We ran HSE06 on the copper interstitial in triclinic ordered GeSe0.25S0.75 [P-1] (chemically ordered alloy) and found that its minimum Cu–S interatomic distance in charge state +1 is 2.31 angstrom and its minimum Cu–S interatomic distance in charge state -1 is 2.30 angstrom.